Computed values

Crystal & Space group & System & Functional & High-frequency dielectric constant ε∞ used in the AMSET calculation \\
\hline
SbTe₂ & C2/m & temperature: 900, bands: hse06, carriers: electrons, doping: 19 & perturbation theory (r²SCAN) & 23.7 \\
Zn₂BiSb₃ & P2₁/c & - & perturbation theory (r²SCAN) & 15.9 \\
BiAsO₄ & I4₁/a & temperature: 900, bands: hse06, carriers: electrons, doping: 19 & perturbation theory (r²SCAN) & 5.0 \\
ordered ZnSb₁.₅As₀.₅ & P4₁ & temperature: 900, bands: hse06, carriers: electrons, doping: 19 & perturbation theory (r²SCAN) & 12.7 \\
Cu3TaSe2S2 & Cmm2 & temperature: 600, bands: hse06, carriers: holes, doping: 19 & perturbation theory (r²SCAN) & 6.2 \\
LiNbO3-type ZnGeO₃ & - & temperature: 300, bands: hse06, carriers: electrons, doping: 19 & perturbation theory (r²SCAN) & 4.3 \\
ordered CdTe₀.₂₅Se₀.₇₅ & Pmm2 & - & perturbation theory (r²SCAN) & 6.9 \\
Lu₂Y₂C₃ & I2₁3 & temperature: 600, bands: hse06, carriers: holes, doping: 19 & perturbation theory (r²SCAN) & 13.7 \\
beta-AgGaO₂ & - & - & perturbation theory (r²SCAN) & 4.8 \\
Y2Sc2Te2Se3S2 & P-1 & temperature: 600, bands: hse06, carriers: holes, doping: 19 & perturbation theory (r²SCAN) & 31.3 \\
Sc₃Au₃Sb₄ & I4̄3d & temperature: 600, bands: hse06, carriers: holes, doping: 19 & perturbation theory (r²SCAN) & 27.8 \\
antiperovskite K₃OI & - & temperature: 900, bands: hse06, carriers: holes, doping: 19 & perturbation theory (r²SCAN) & 3.0 \\